Computed values

ωB97X-D3(BJ) predicts that gaseous Mo(NH2)⁺ (quintet, cation of: amidomolybdenum) has a Hirshfeld charge on the Mo atom of 0.90 e, a Hirshfeld charge on the amido ligand of 0.10 e, a Hirshfeld spin population on the Mo atom of 4.05 and a Hirshfeld spin population on the amido ligand of -0.05.
r²SCAN-D4/SMD//B3LYP-D4 predicts that B-O bond cleavage in BF2-OSi(OH)3 (a borosilicate glass cluster model) by F⁻ in aqueous solution (associative pathway, 3 additional explicit waters, etchant concentration 1 mol/L) (remark: this method missed its lab check; a lower path may exist) has a Gibbs energy barrier at 25 °C (largest rise from the reactants or any minimum reached first, even off the path) of 132.5 kJ/mol and a log10 of the Eyring rate per bond in s⁻¹ (25 °C, 1 mol/L of etchant) of -10.4.
r²SCAN with a full core hole predicts that an O atom (neighbours Zn at 1.92 Å (which has 4 O), Zn at 2.03 Å (4 O), In at 2.09 Å (6 O), In at 2.28 Å (6 O); 1.77 Å from the defect) at an O vacancy (charge +2; the missing O was bonded to 1 In, 1 Ga and 2 Zn; nearest metals Zn at 1.6 Å, In at 2.3 Å, Zn at 2.3 Å, Ga at 2.7 Å and In at 3.4 Å) in amorphous InGaZnO4 quenched at 270 K/ps (remark: such values missed their lab check; a learned potential made the glass) has a shift of the onset of the O K-edge absorption (relative to the same atom without the defect) of 0.54 eV and a shift of the centroid of the O K-edge absorption (relative to the same atom without the defect) of 0.03 eV.
HSEsol predicts that a native O interstitial in ZnO (lowest-energy configuration for each charge state) (remark: not checked against measurements) has a lowest principal value of the elastic dipole (positive if it expands the crystal) (charge +1, Fermi level at the valence band top) of 11.5 eV, a middle principal value of the elastic dipole (positive if it expands the crystal) (charge +1, Fermi level at the valence band top) of 13.3 eV and a highest principal value of the elastic dipole (positive if it expands the crystal) (charge +1, Fermi level at the valence band top) of 15.9 eV.
harmonic transition-state theory on r²SCAN+rVV10//rev-vdW-DF2 predicts that the reaction SiClOC(CH3)(CHC(CH3)(O))* → acac* + SiCl* on Si-terminated CoSi2(111) (acac: acetylacetonate) (remark: the same calculation in rev-vdW-DF2 missed its lab check on barriers) has a log10 of the forward rate constant in s⁻¹ (200 °C) of -0.2, a log10 of the forward rate constant in s⁻¹ (300 °C) of 2.2, a log10 of the forward rate constant in s⁻¹ (400 °C) of 3.8 and a log10 of the backward rate constant in s⁻¹ (300 °C, per site at unit coverages) of 3.4.
B2GP-PLYP-D3(BJ)//ωB97X-D3(BJ) predicts that the dissociative attachment process e + InH(OH) → H + In(OH)⁻ in the gas phase (remark: not checked against measurements) has a thermochemical threshold energy at 0 K of 0.70 eV.
transition-state theory on ωB97M-V//r²SCAN+rVV10 predicts that the reaction O-H* + MoO2Cl2 → O-MoO2Cl* + HCl at a full inhibitor layer of trimethoxy(propyl)silane (bound by Si(nPr)(OMe)3 + H* → SiC5H13O2* + CH4O; 2.0 per nm²), less one molecule per cell, on amorphous TiO2 with 4.1 OH per nm² (1.46 nm² cell, gas at 10 Pa) (remark: not checked against measurements; one patch of a glass that a learned potential made; with estimated vibrations) has a log10 of the net rate per site in s⁻¹, ignoring competing reactions (250 °C) of 0.7, a log10 of the net rate per site in s⁻¹, ignoring competing reactions (400 °C) of 0.4 and a log10 of the net rate per site in s⁻¹, ignoring competing reactions (550 °C) of 0.2.
transition-state theory on optB88-vdW//r²SCAN+rVV10 gives the reaction O-H* + Mo(cht)(CO)3 → O-Mo(CO)3(cht·H)* (Mo(cht)(CO)3 = tricarbonyl(cycloheptatriene)molybdenum) at a full inhibitor layer of butylphosphonic acid (bound by BuPO3H2 + OH* → PC4H10O3* + H2O; 3.4 per nm²), less one molecule per cell, on amorphous SiO2 with 4.1 OH per nm² (1.45 nm² cell, gas at 10 Pa) (remark: not checked against measurements; one patch of a glass that a learned potential made; the slab has a lower form; with estimated vibrations) a log10 of the rate constant of the reaction from the adsorbed state in s⁻¹ (250 °C) of 1.5.
PBE0-D3(BJ) on r²SCAN+rVV10 geometries gives the reaction Al-O + H2O → Al-OH + H-O of one molecule with one Al-O bond in amorphous MgAl2O4 (at one 1.84 Å bond picked for a low transition state, with the attacked Al bonded to 5 O, and the leaving O to 2 Al and 1 Mg at angles of 94° and 141° to the bond) (remark: the same calculation in r2SCAN+rVV10 missed its lab check on reaction energies; a learned potential made the glass; other bonds change too; the search is unsure in glasses with a metal) a reaction energy (from the free gas and the empty glass, negative if favourable) of -0.66 eV.
r2SCAN meta-GGA predicts that interstitial Ir in amorphous HfSiO4 (in the 0 charge state, mean over the most stable site of each cell) (remark: this method missed its lab check; a learned potential made the glass) has a distance from Ir to its nearest atom of 2.02 Å.
B2GP-PLYP-D3(BJ)//ωB97X-D3(BJ) predicts that the gas-phase dissociative ionization e⁻ + tBu-amd → (CH3)3CNCNC(CH3)3⁺ + CH3 + 2 e⁻ (parent molecule: the neutral radical of the N,N'-di-tert-butylacetamidinato ligand) (remark: not checked against measurements) has a thermochemical threshold energy at 0 K of 8.61 eV.
B2GP-PLYP-D3(BJ)//ωB97X-D3(BJ) predicts that the CoI⁻ + CO channel of dissociative attachment to CoI(CO) in the gas phase (remark: not checked against measurements; a ground state's spin is unsure) has a thermochemical threshold energy at 0 K of 0.91 eV.